Calculated properties

[RPBE on rescaled r2SCAN geometries] trigonal Pt2Al3 (#164), freestanding (0001) thin film (t = 0.52 nm), 5 atomic layers, both faces Al-terminated and cut 0.97 Å above the next Pt layer, 300 K, current along [1-100] (remark: not checked against measurements): width-normalized ballistic conductance = 4.40 G₀/nm, ballistic conductance per unit cross-sectional area = 0.648 ×10¹⁵ S/m², ballistic conductance per area normalized to the bulk value = 1.36, fraction of bulk conductivity at the same constant scattering time = 1.17
[optB88-vdW//rev-vdW-DF2] ALD surface step H2O* + Cl* → HCl* + OH* on Ir(111) with 7.8 nm⁻² of preadsorbed Cl, 1.03 nm² cell (remark: not checked against measurements; the layer rearranges into a higher form than its reference, and a lower one may exist; the search may have missed a lower arrangement of the layer): surface reaction energy ΔE, each adsorbate in its own cell = 1.15 eV
[detailed balance with unit sticking on optB88-vdW//rev-vdW-DF2] NH3 on η2-CuAl(001), Al/Cu termination, axes chosen so that b < c < a (remark: the same calculation in rev-vdW-DF2 missed its lab check on binding energies): log₁₀ of the desorption rate coefficient in s⁻¹ at 200 °C = 4.5, log₁₀ of the desorption rate coefficient in s⁻¹ at 300 °C = 6.4, log₁₀ of the desorption rate coefficient in s⁻¹ at 400 °C = 7.6
[PBEsol on HSE06 geometries] hexagonal La2O3 (P-3m1), Y on La's site next to interstitial O, charge -1, spin 1/2, about Cs symmetry, nucleus: O with 4 La at 2.28 to 2.44 Å and 1 O at 2.51 Å, 2.51 Å from the atom with the most spin (remark: this charge is never the stable one): ¹⁷O Fermi contact term = -5.57 MHz, ¹⁷O anisotropic hfi parameter (A∥ − a)/2 = -5.99 MHz, CQ(¹⁷O) = 0.77 MHz, atomic spin population (Voronoi partitioning) = 0.036 electrons
[DFT-r2SCAN] beta-Ga2O3 (#12), complex formed by an oxygen vacancy defect and substitutional sulfur on the oxygen site, on the O site with 3 Ga neighbours at a mean 1.91 Å and the O site with 4 Ga neighbours at a mean 2.01 Å, net spin 0 μB at charge +2 and 1 μB at charge +1, in a metastable form at charge +1 (remark: one charge is never the lowest (negative U); one charge would lose its carrier to a band; such values missed their lab check): lattice relaxation energy in charge state +2, starting from the relaxed structure of charge state +1 = 0.74 eV, Huang–Rhys factor S for relaxation in charge state +2 from the geometry of charge state +1 = 20, effective phonon energy ħΩ in charge state +2, along the +2/+1 configuration coordinate = 28 meV, effective phonon energy ħΩ in charge state +1, along the +2/+1 configuration coordinate = 15 meV
[RPBE//r2SCAN+rVV10] (001) SnF4 surface, reaction Sn* + 4 F* + 3 HNMe2(g) → Sn vacancy + SnF(NMe2)3(g) + 3 HF(g) at a top Sn atom (originally bonded to 6 F), 1.65 nm² cell (remark: r2SCAN+rVV10 missed its lab check on which materials etch): overall reaction energy per atom removed = 3.38 eV
[DFT-HSE06] orthorhombic PbZrO3, substitutional molybdenum on the zirconium site (remark: a further charge may be stable): most positive stable charge state = 2 e
[DFT-HSE06] MgO, complex formed by substitutional nitrogen on the oxygen site and substitutional gallium on the magnesium site, in its lowest form at each charge (remark: the pair may not be bound; the supercell may bias an open shell's anisotropy; not checked against measurements): ΔEf (q = +2, EF = E_VBM) at a hydrostatic volume change ΔV/V0 = -1.5% = 85 meV, ΔEf (q = +2, EF = E_VBM) at a hydrostatic volume change ΔV/V0 = +1.5% = -83 meV, formation energy relative to the unstrained crystal at -2% biaxial strain in the (001) plane, most stable orientation, defect charge +2, Fermi energy at the valence band edge = 239 meV, formation energy relative to the unstrained crystal at +2% biaxial strain in the (001) plane, most stable orientation, defect charge +2, Fermi energy at the valence band edge = -145 meV, change in defect formation energy at -1% strain under uniaxial stress along [110] for charge state +2, most favorable orientation, Fermi level at the VBM = 84 meV, change in defect formation energy at +1% strain under uniaxial stress along [110] for charge state +2, most favorable orientation, Fermi level at the VBM = 43 meV